DFT results

According to r2SCAN+rVV10//rev-vdW-DF2, NH* + O* → OH* + N* on the silicon-terminated (112) surface of tetragonal WSi2 (remark: not checked against measurements; the surface itself rearranges) has a reaction energy with each species adsorbed separately of 0.05 eV.

At the r2SCAN-D4//ωB97X-D3(BJ) level, the gas-phase dissociative ionization e⁻ + Fe(CO)3(SMe2) → Fe(CO)2(SMe2) + CO⁺ + 2 e⁻ (remark: not checked against measurements; a ground state's spin is unsure) shows a thermodynamic threshold (T = 0 K) of 15.64 eV.

At the transition-state theory on optB88-vdW//r2SCAN+rVV10 level, the reaction O-H* + HfCl4 → O-HfCl3* + HCl at a full inhibitor layer of acetic acid (bound by AcOH + OH* → C2H3O2* + H2O; 5.7 per nm²), less one molecule per cell, on OH-covered wurtzite CoO(0001) (5.7 bridging OH/nm²) as a model for the native oxide on Co (surface cell area 1.40 nm², p = 10 Pa) (remark: not checked against measurements; from a constrained structure, not a true saddle; the products lie above the transition state; this method nearly closes the oxide's gap; with estimated vibrations) shows an activation energy of the reaction from the adsorbed state, from the local Arrhenius slope at 250 °C of 0.86 eV, a decadic logarithm of the rate coefficient in s⁻¹ for reaction out of the adsorbed state at 250 °C of 4.8 and a log10 of the probability of reaction per gas-surface collision at 250 °C of 0.0.

According to HSE06 on r2SCAN geometries, an O atom (of a hydroxyl; neighbours In at 2.08 Å (which has 6 O), In at 2.20 Å (5 O); H at 0.971 Å; 0.97 Å from the defect) at interstitial H (charge +1; as a hydroxyl; nearest metals Ga at 2.4 Å, Zn at 2.5 Å, In at 2.5 Å, Zn at 2.7 Å and In at 2.7 Å) in a-In–Ga–Zn–O with cation ratio In:Ga:Zn = 4:2:3 (remark: such values missed their lab check; a learned potential made the glass; the sign means little, as η is near 1) has a ¹⁷O quadrupole coupling constant (C_Q) of 6.84 MHz and an asymmetry parameter of the nuclear quadrupole interaction of 0.84.

At the r2SCAN+rVV10 level, the reaction O(surface) + F2(g) → 2 F(surface) + 1/2 O2(g) on anatase TiO2(101) following replacement of oxygen by fluorine on the bare surface, 0.9 O/nm² removed and 2 F added per O (cell area 1.16 nm²) (remark: not checked against measurements) shows an avg. reaction energy, zero to current coverage of -4.69 eV.

According to r2SCAN, Sb on a lattice site (Sb_Nb) in Nb (remark: the same calculation in PBEsol missed its lab check) has a trace of the relaxation volume tensor of 2.5 Å^3, a slope of the defect formation energy versus biaxial strain in the (110) plane (tensile positive) of -13 meV/% and a strain coefficient of the formation energy for uniaxial stress along [100], tension positive of -8 meV/%.

According to B3LYP-D4/C-PCM with no outer waters, [Ga(C4H5NO2)(OH)(H2O)4]²⁺(aq) (octahedral, singlet, ligand bound by 1 carbonyl O, protonated at amide N; ligand, in any protonation state: succinimidate) has a bond length from Ga to the ligand's carbonyl O of 2.023 Å, a Ga–O(hydroxide) bond distance of 1.862 Å, a d_min(Ga–OH2) of 2.031 Å and a greatest gallium–oxygen bond length to an aqua ligand of 2.052 Å.

According to PBE0-D3(BJ)/SMD//B3LYP-D4, the aqueous cleavage of the Si-O bond of Si(CH(CH3)2)(OH)2-OSiH3 (a cluster model of a low-k film or a silane's monolayer) by HF (microsolvated by 3 extra waters, 1 mol/L etchant, associative route) (remark: this method missed its lab check; in ωB97M-V/SMD it lies below a neighboring minimum, so is no barrier from that side) has a Gibbs free energy of the second transition state (H transfer) relative to the separated reactants at 25 °C of 57.7 kJ mol⁻¹.